Simulation summary

crystal & space group & system & method & strain energy [meV/atom] & average in-plane normal stress (+ tensile, − compressive) [GPa] \\
\hline
ScZnAlO4 & R3m & -3% biaxial strain in the (0001) plane, other dimensions held & rigid-ion Morse (force field) & 30.20 & -16.38 \\